Simulation summary

With RPBE//rev-vdW-DF2, we obtain for SiH(CH3)3 on Ir(111) with 7.8 preadsorbed Cl atoms per nm² (in-plane cell area 1.03 nm²) (remark: the same calculation in rev-vdW-DF2 missed its lab check on clean surfaces; it may split as it lands; the search may have missed a lower arrangement of the layer) a change in adsorption energy relative to the clean surface (positive = weaker binding) of -0.16 eV.
Calculations on H2O adsorbed at Rh(111) with 2.5 nm⁻² of pre-adsorbed Me-amd (1.57 nm² cell, Me-amd: N,N'-dimethylacetamidinate) with RPBE//rev-vdW-DF2 (remark: the same calculation in rev-vdW-DF2 missed its lab check on clean surfaces; the clean surface's cell may differ in width; it binds differently on the clean surface) yield a change in adsorption energy relative to the clean surface (positive = weaker binding) of -0.12 eV.
Calculations on SiH3N(CH3)2 on Si-terminated Mo3Si(110) with 5.9 I atoms per nm² preadsorbed (in-plane cell area 1.35 nm²) with r²SCAN+rVV10//rev-vdW-DF2 (remark: the same calculation in rev-vdW-DF2 missed its lab check on clean surfaces; it binds differently on the clean surface) yield a change in adsorption energy relative to the clean surface (positive = weaker binding) of 2.06 eV.
Calculations on Ru(CH3)Cp(CO)2 adsorbed on Ru(0001) precovered with 7.5 CO per nm² (1.59 nm² cell) with RPBE//rev-vdW-DF2 (remark: the same calculation in rev-vdW-DF2 missed its lab check on clean surfaces; it may split as it lands) yield a change in adsorption energy relative to the clean surface (positive = weaker binding) of 1.82 eV.
With RPBE//rev-vdW-DF2, we obtain for NH2 on C6H6-precovered Mo(321) (1.2 C6H6/nm²) (in-plane cell area 1.67 nm²) (remark: the same calculation in rev-vdW-DF2 missed its lab check on clean surfaces; the clean surface's cell may differ in width) a change in adsorption energy relative to the clean surface (positive = weaker binding) of 0.06 eV.
With rev-vdW-DF2, we obtain for SiH3 on CoSi2(111), Si-terminated, precovered with iPr-amd (1.3 nm⁻²) (1.49 nm² cell, iPr-amd: N,N'-diisopropylacetamidinate) (remark: this method missed its lab check on clean surfaces; the clean surface's cell may differ in width) a change in adsorption energy relative to the clean surface (positive = weaker binding) of 0.16 eV.
Calculations on SiH2Cl2 on Si-terminated TaSi2(10-12) with 7.9 Br atoms per nm² preadsorbed (in-plane cell area 1.53 nm²) with rev-vdW-DF2 (remark: this method missed its lab check on clean surfaces; the surface itself rearranges; an adsorbed state may be short-lived; it may split as it lands; the layer has a lower arrangement that the search missed; may include a further rebuilding of the surface; it binds differently on the clean surface) yield a change in adsorption energy relative to the clean surface (positive = weaker binding) of 0.56 eV.
With r²SCAN+rVV10//rev-vdW-DF2, we obtain for SiH3SiH2 adsorbed on Ni-terminated δ-Ni2Si(100) (axes b < a < c) precovered with 2.9 CH2CHCH2 per nm² (1.05 nm² cell) (remark: the same calculation in rev-vdW-DF2 missed its lab check on clean surfaces; the layer rearranges into a higher form than its reference, and a lower one may exist; an adsorbate has partly split; a bond is so stretched that an adsorbate may be little more than its pieces) a change in adsorption energy relative to the clean surface (positive = weaker binding) of 1.16 eV.
Calculations on Ni(tmeda)Cl2 adsorbed on Ni/Si-terminated NiSi(111) precovered with 2.6 N(CH3)2 per nm² (1.54 nm² cell, tmeda: tetramethylethylenediamine) with optB88-vdW//rev-vdW-DF2 (remark: the same calculation in rev-vdW-DF2 missed its lab check on clean surfaces; an adsorbed state may be short-lived; it may split as it lands; it binds differently on the clean surface) yield a change in adsorption energy relative to the clean surface (positive = weaker binding) of 1.24 eV.
With rev-vdW-DF2, we obtain for SiH2I2 adsorbed at Co/Si-terminated CoSi(100) with 1.3 nm⁻² of pre-adsorbed iPr-amd (1.56 nm² cell, iPr-amd: N,N'-diisopropylacetamidinate) (remark: this method missed its lab check on clean surfaces; an adsorbate has partly split; an adsorbed state may be short-lived; it may split as it lands; the clean surface's cell may differ in width) a change in adsorption energy relative to the clean surface (positive = weaker binding) of 0.40 eV.